Relaxed structures from a DFT study of the etch step (*N)3Si(OH) + H2O(g) + H2O(g) → (*N)2Si(OH)2 + *NH + H2O(g) (H2O breaking the Si-N back bond, with a second H2O as the proton's relay) on β-Si3N4(10-10) with 4.5 NH2 and 4.5 NH per nm²

They can include metastable forms, forms that only their symmetry keeps from distorting, and reference structures, such as a clean host or a free molecule. Many lattices were held, and may come from another functional. Learned potentials proposed many of the starting structures, and made any amorphous part.

A slab (31 H, 53 N, 2 O and 36 Si atoms), relaxed in r2SCAN+rVV10 with the first 48 atoms held:
122
Lattice="11.5584 0 0 -1.5723 11.451 0 0 0 22.5" pbc="T T F"
H 10.957 0.417 6
H 8.768 2.325 6
H 6.58 4.234 6
H 4.391 6.142 6
H 2.203 8.051 6
H 0.014 9.96 6
H 4.838 0.961 7.159
H 2.649 2.869 7.159
H 0.461 4.778 7.159
H 9.831 6.686 7.159
H 7.642 8.595 7.159
H 5.454 10.504 7.159
Si 10.872 0.317 7.477
Si 8.683 2.225 7.477
Si 6.495 4.134 7.477
Si 4.306 6.042 7.477
Si 2.118 7.951 7.477
Si -0.071 9.859 7.477
N 5.232 0.477 7.955
N 9.247 0.663 7.975
N 3.044 2.386 7.955
N 7.058 2.571 7.975
N 0.855 4.294 7.955
N 4.87 4.48 7.975
N 10.225 6.203 7.955
N 2.681 6.388 7.975
N 8.037 8.111 7.955
N 0.493 8.297 7.975
N 5.848 10.02 7.955
N 9.863 10.205 7.975
N 0.355 1.511 8.179
N 9.725 3.42 8.179
N 7.536 5.328 8.179
N 5.348 7.237 8.179
N 3.159 9.145 8.179
N 0.971 11.054 8.179
Si 1.998 1.187 8.629
Si -0.191 3.095 8.629
Si 9.18 5.003 8.629
Si 6.991 6.912 8.629
Si 4.803 8.82 8.629
Si 2.614 10.729 8.629
Si 6.138 1.516 8.997
Si 3.95 3.425 8.997
Si 1.761 5.333 8.997
Si -0.427 7.242 8.997
Si 8.943 9.15 8.997
Si 6.754 11.059 8.997
N 7.259 0.604 9.94
N 5.067 2.514 9.94
N 2.875 4.42 9.943
N 0.686 6.328 9.936
N 10.056 8.23 9.938
N 7.869 10.144 9.946
N 2.114 1.251 10.365
N -0.068 3.163 10.364
N 9.302 5.089 10.365
N 7.096 6.991 10.361
N 4.909 8.894 10.364
N 2.737 10.805 10.36
Si 3.254 0.361 11.314
Si 1.055 2.248 11.324
Si 10.414 4.153 11.312
Si 8.21 6.069 11.313
Si 6.038 7.99 11.326
Si 3.884 9.916 11.315
Si 7.402 0.752 11.661
Si 5.201 2.654 11.662
Si 3.007 4.559 11.666
Si 0.796 6.419 11.652
Si 10.133 8.347 11.656
Si 8.008 10.28 11.676
N 9.033 0.409 12.144
N 6.834 2.321 12.134
N 4.637 4.229 12.139
N 2.442 6.144 12.13
N 9.654 9.943 12.135
N 0.165 7.931 12.158
N 4.159 1.452 12.29
N 1.967 3.341 12.308
N -0.21 5.188 12.325
N 9.084 7.147 12.323
N 6.967 9.063 12.291
N 4.79 11.004 12.267
N 0.181 1.214 12.411
N 9.526 3.123 12.379
N 7.327 5.034 12.381
N 5.134 6.967 12.406
N 3.05 8.954 12.521
N 0.844 10.807 12.469
Si 10.104 1.557 12.863
Si 7.9 3.466 12.857
Si 5.703 5.385 12.862
Si 3.492 7.314 12.864
Si -0.815 11.088 12.891
H 0.289 4.624 13.008
H 4.495 1.025 13.146
H 2.377 2.862 13.103
H 9.553 6.625 13.058
H 0.152 7.904 13.18
H 7.265 8.653 13.168
H 4.896 10.744 13.238
Si 1.871 9.814 13.44
O 1.031 8.823 14.491
O 2.7 10.784 14.515
N 10.05 1.341 14.578
N 7.832 3.208 14.566
N 5.648 5.133 14.574
N 3.362 6.987 14.565
N -0.862 10.99 14.617
H 6.919 3.453 14.943
H 2.413 6.871 14.893
H 2.109 11.414 14.947
H 9.131 1.556 14.957
H 4.752 5.435 14.953
H -0.707 10.054 14.968
H 9.808 11.339 14.974
H 10.736 1.899 15.077
H 8.535 3.72 15.088
H 6.379 5.632 15.073
H 3.848 7.631 15.18
H 1.312 9.011 15.393
